DFT results

At the HSE06 level, a (010)-oriented surface of Al<sub>6</sub>CuRu<sub>3</sub> [Amm2] (thickness t = 8.7 Å) shows a density of states within about 0.2 eV of the Fermi level of 0.295 states/eV per atom.
According to PBEsol, a (010)-oriented surface of Co<sub>6</sub>FeGa<sub>3</sub> [P2<sub>1</sub>/m] (thickness t = 8.0 Å) has a density of states within about 0.2 eV of the Fermi level of 0.953 states/eV per atom, a spin polarisation near the Fermi level of -49.12 % and a largest spin moment on one atom of 2.876 μB.
At the LDA level, CuMgSe<sub>4</sub>Zn<sub>2</sub> [I-42m] shows a density of states within about 0.2 eV of the Fermi level of 0.604 states/eV per atom.
According to BLYP, a (110)-oriented surface of Al<sub>3</sub>CoNi<sub>3</sub> [Imm2] (thickness t = 10.5 Å) has a density of states within about 0.2 eV of the Fermi level of 0.880 states/eV per atom, a spin polarisation near the Fermi level of -44.83 % and a largest spin moment on one atom of 1.173 μB.
According to vdW-DF2, the (010) surface of Ca2PdCuAl4 [Amm2] (8.3 Å film) has a density of states within about 0.2 eV of the Fermi level of 0.566 states/eV per atom.
According to HSE06, a (100)-oriented surface of Au<sub>4</sub>GaSb<sub>2</sub>Sn [I4/mmm] (thickness t = 14.0 Å) (remark: doubtful) has a density of states within about 0.2 eV of the Fermi level of 0.410 states/eV per atom.
According to HSE06, a (10-10)-oriented surface of CoFeSi [P-62m] (thickness t = 15.2 Å) has a density of states within about 0.2 eV of the Fermi level of 0.164 states/eV per atom, a spin polarisation near the Fermi level of 53.19 % and a largest spin moment on one atom of 3.135 μB.
At the r2SCAN level, a (11-20) film of Zr2InN (about 10 Å thick (on the ordered crystal's own axes), with Al for the outermost In) shows a density of states within about 0.2 eV of the Fermi level of 0.455 states/eV per atom.
According to r2SCAN, a (010)-oriented surface of Ir<sub>3</sub>LaMg<sub>3</sub>Y<sub>2</sub> [Amm2] (thickness t = 18.8 Å) has a density of states within about 0.2 eV of the Fermi level of 0.448 states/eV per atom.
According to MS-B86bl, the (11-20) surface of Sr2PtAl [R3m] (8.7 Å film) (remark: doubtful) has a density of states within about 0.2 eV of the Fermi level of 0.769 states/eV per atom.
According to r2SCAN, a (11-20)-oriented surface of Co<sub>3</sub>Ni<sub>2</sub>Pt [P3m1] (thickness t = 5.1 Å) has a density of states within about 0.2 eV of the Fermi level of 0.881 states/eV per atom, a spin polarisation near the Fermi level of -56.68 % and a largest spin moment on one atom of 2.150 μB.
At the PBEsol level, a (10-10)-oriented surface of Ga<sub>3</sub>Sr<sub>2</sub>Zn<sub>6</sub> [P-62m] (thickness t = 6.7 Å) (remark: doubtful) shows a density of states within about 0.2 eV of the Fermi level of 0.502 states/eV per atom.
According to r2SCAN+rVV10, Cr<sub>2</sub>PdTe<sub>6</sub> [P-31m] has a density of states within about 0.2 eV of the Fermi level of 0.377 states/eV per atom, a spin polarisation near the Fermi level of 16.24 % and a largest spin moment on one atom of 3.067 μB.
According to SCAN+rVV10, AlGa<sub>4</sub>N<sub>2</sub>P<sub>3</sub> [R3m] has a density of states within about 0.2 eV of the Fermi level of 0.044 states/eV per atom.
According to HSE06, a (100)-oriented surface of AuCuNi<sub>2</sub> [I-4m2] (thickness t = 7.3 Å) has a density of states within about 0.2 eV of the Fermi level of 0.254 states/eV per atom, a spin polarisation near the Fermi level of -1.53 % and a largest spin moment on one atom of 1.038 μB.
According to r2SCAN, the (010) surface of YPtAg [Cmcm] (19.0 Å film) has a density of states within about 0.2 eV of the Fermi level of 0.417 states/eV per atom.
According to PBEsol, the (010) surface of Ca3Ga2Ge2 [Immm] (11.1 Å film) has a density of states within about 0.2 eV of the Fermi level of 0.434 states/eV per atom.
At the HSE06 level, the (11-20) surface of Ta4Al2CN [P-3m1] (7.5 Å film) shows a density of states within about 0.2 eV of the Fermi level of 0.451 states/eV per atom.
At the PBEsol level, Co<sub>2</sub>Ni<sub>3</sub>Pd [C2/m] shows a density of states within about 0.2 eV of the Fermi level of 1.138 states/eV per atom, a spin polarisation near the Fermi level of -74.08 %, a shear modulus (Hill average) of 101.2 GPa, a Young's modulus (Hill average) of 264.0 GPa, a largest spin moment on one atom of 1.746 μB and a Poisson's ratio (Hill average) of 0.304.
At the HSE06+D3(BJ) level, PtSe<sub>3</sub>TaTe [Cm] shows a density of states within about 0.2 eV of the Fermi level of 0.456 states/eV per atom.
According to HSE06, the (100) surface of TaNb6Mo2 [C2/m] (4.9 Å film) has a density of states within about 0.2 eV of the Fermi level of 0.613 states/eV per atom.
According to mBEEF, a (010)-oriented surface of CaN<sub>3</sub>Ti<sub>2</sub> [Immm] (thickness t = 4.1 Å) has a density of states within about 0.2 eV of the Fermi level of 0.493 states/eV per atom.
According to vdW-DF-C09, PRh<sub>3</sub>Y [I4mm] has a density of states within about 0.2 eV of the Fermi level of 0.547 states/eV per atom.
At the BLYP level, the (100) surface of YPdAs2 [P4/nmm] (12.0 Å film) shows a density of states within about 0.2 eV of the Fermi level of 0.565 states/eV per atom.